tetragonal NdAgTe2 (P-42_1m) by hybrid DFT (HSE06) (remark: 4f levels left out) -> theoretical least direct gap 1.49 eV, theoretical band gap with spin-orbit coupling 1.39 eV